| Formula | Symmetry | Case | Theory | Electron effective mass m* [m_e] |
|---|---|---|---|---|
| alpha-LiH₂N | #82 | -4.5% equibiaxial strain in (110) | optB88-vdW | 0.58 |